{"formula": "GeNbRu(112̄0)", "sg": "P6̄m2, no. 187", "case": "4.2 Å slab", "xc": "MGGAC", "workfunction [eV]": 4.68}
{"formula": "MoPd₃(112̄0)", "sg": "R3̄m, no. 166", "case": "6.9 Å slab", "xc": "r2SCAN", "workfunction [eV]": 4.43}
{"formula": "Co₂CuSc₄(101̄1)", "sg": "R3̄m, no. 166", "case": "11.2 Å slab", "xc": "PBEsol", "workfunction [eV]": 3.09}
{"formula": "Ag₄Zn₅", "case": "thin (100)-oriented layer, ≈8-Å-thick layer, film plane {110} in the underlying cubic frame, outermost Ag exchanged for Cu", "xc": "optPBE-vdW", "workfunction [eV]": 4.31}
{"formula": "IrAl3", "sg": "P63/mmc", "case": "(0001) surface, 3.9 Å film", "xc": "LDA", "workfunction [eV]": 3.67}
{"formula": "FeN₂Sr(110)", "sg": "P2₁/c, no. 14", "case": "8.8 Å slab", "xc": "N12", "workfunction [eV]": 1.77}
{"formula": "NiSe", "sg": "R3̄m, no. 166", "case": "two-dimensional crystal, 1 monolayer", "xc": "optB86b-vdW", "workfunction [eV]": 4.83}
{"formula": "Pt₂Si₃Ta", "case": "thin (010)-oriented layer, approximately 9 Å thick, indexed in the unit cell of the ordered structure", "xc": "WC", "workfunction [eV]": 4.11}
{"formula": "half-Heusler AsIrZr(110)", "sg": "F4̄3m, no. 216", "case": "8.6 Å slab", "xc": "r2SCAN", "workfunction [eV]": 3.89}
{"formula": "BaMgSnAs2", "sg": "Cmc21", "case": "(100) surface, 6.8 Å film", "xc": "PBEsol", "workfunction [eV]": 3.53}
{"formula": "FeTa₄Zn(101)", "sg": "P4/mcc, no. 124", "case": "3.9 Å slab", "xc": "LDA", "workfunction [eV]": 3.88}
{"formula": "AgCuHf₂(110)", "sg": "P4mm, no. 99", "case": "7.0 Å slab", "xc": "r2SCAN+SOC", "workfunction [eV]": 4.24}
{"formula": "IrLa₂Pd(110)", "sg": "Fm3̄m, no. 225", "case": "5.0 Å slab", "xc": "r2SCAN+SOC", "workfunction [eV]": 2.63}
{"formula": "MgAu3Zn4", "sg": "C2/m", "case": "(010) surface, 9.1 Å film", "xc": "PBEsol", "workfunction [eV]": 4.27}
{"formula": "AuSb₄Sn₅(100)", "sg": "I4/mmm, no. 139", "case": "4.2 Å slab", "xc": "HISS", "remark": "doubtful", "workfunction [eV]": 4.65}
{"formula": "AlY₈(110)", "sg": "I4/mmm, no. 139", "case": "14.8 Å slab", "xc": "SCAN+rVV10", "workfunction [eV]": 3.16}
{"formula": "BaGeIr(001)", "sg": "P2₁3, no. 198", "case": "10.1 Å slab", "xc": "vdW-DF2", "workfunction [eV]": 3.15}
{"formula": "Co₇Ti₆(101̄1)", "sg": "R3̄m, no. 166", "case": "4.0 Å slab", "xc": "r2SCAN", "remark": "doubtful", "workfunction [eV]": 3.74}
{"formula": "SrPdAuAs2", "sg": "P4/nmm", "case": "(100) surface, 4.5 Å film", "xc": "r2SCAN+rVV10", "remark": "doubtful", "workfunction [eV]": 3.97}
{"formula": "Mg₄PdZn₂", "case": "thin (0001)-oriented layer, approximately 7 Å thick, indexed in the ordered unit cell, with Cd on the outermost Mg sites", "xc": "HSE06", "workfunction [eV]": 4.04}
{"formula": "Pt4Ni3Sn", "sg": "I4/mmm", "case": "(100) surface, 7.8 Å film", "xc": "HSE06", "remark": "doubtful", "workfunction [eV]": 4.74}
{"formula": "SrRuPF", "sg": "P4/nmm", "case": "(100) surface, 8.0 Å film", "xc": "r2SCAN", "workfunction [eV]": 3.51}
{"formula": "NiPRh(100)", "sg": "P4/nmm, no. 129", "case": "3.5 Å slab", "xc": "BEEF-vdW", "workfunction [eV]": 5.00}
{"formula": "AlSc₄Zn₃(112̄0)", "sg": "R3̄m, no. 166", "case": "9.4 Å slab", "xc": "r2SCAN", "workfunction [eV]": 3.88}
{"formula": "AgAs₃Ge₂(010)", "sg": "Cc, no. 9", "case": "18.3 Å slab", "xc": "r2SCAN", "workfunction [eV]": 4.82}
{"formula": "RhSn₂(111)", "sg": "Fm3̄m, no. 225", "case": "10.9 Å slab", "xc": "r2SCAN+SOC", "workfunction [eV]": 4.53}
{"formula": "V3CoNi2", "sg": "P4/mmm", "case": "(110) surface, 3.5 Å film", "xc": "HSE06", "workfunction [eV]": 4.24}
{"formula": "Ir₂Ni", "case": "thin (001)-oriented layer, ≈12-Å-thick layer, film plane {110} in the underlying cubic frame, outermost Ir exchanged for Rh", "xc": "PBEsol", "workfunction [eV]": 4.36}
{"formula": "GaOSc₃(101̄0)", "sg": "P6₃/mmc, no. 194", "case": "21.0 Å slab", "xc": "r2SCAN", "workfunction [eV]": 3.97}
{"formula": "NiPt₅", "case": "thin (010)-oriented layer, ca. 12 Å thick, outermost platinum exchanged for iridium", "xc": "optB86b-vdW", "workfunction [eV]": 5.85}
{"formula": "Rh₃Ti₂Y(101)", "sg": "P4/mmm, no. 123", "case": "8.8 Å slab", "xc": "HSE06", "workfunction [eV]": 3.52}
{"formula": "NbP₃Ta₂", "case": "thin (101̄0)-oriented layer, approximately 10 Å in thickness, {11-20}-oriented in the parent hexagonal frame, titanium in place of the outermost tantalum", "xc": "PBEsol", "workfunction [eV]": 4.01}